Computed values

## substitutional zinc on an tungsten site in a-W39Si23N38, mean over sites
PBEsol on r²SCAN geometries results
remark: not checked against measurements; a learned potential made the glass
substitution energy with bulk Zn and bulk W as reference states: 0.56 eV

## As substituted for one Ta atom 3.3 Å beneath the N-terminated (10-11) surface of ε-TaN
BEEF-vdW on rescaled rev-vdW-DF2 geometries results
remark: the same calculation in rev-vdW-DF2 missed its lab check on pure metals
formation energy of substitutional As at the Ta site relative to AsH3(g) − 3/2 H2(g) and Ta(s): 3.62 eV

## substitutional zinc on an ruthenium site in a-Ru70Ta30, mean over sites
r²SCAN results
remark: not checked against measurements; a learned potential made the glass
substitution energy with bulk Zn and bulk Ru as reference states: 0.08 eV

## Ta in place of one Si atom 0.5 Å below the Si/Ti-terminated C54-TiSi2(131) surface, axes a < b < c
RPBE on rescaled rev-vdW-DF2 geometries results
remark: the same calculation in rev-vdW-DF2 missed its lab check on pure metals
E_f(Ta_Si) with respect to solid Ta and Si: 0.52 eV
ΔE_seg (this site minus the equivalent site at 4.6 Å depth): -1.00 eV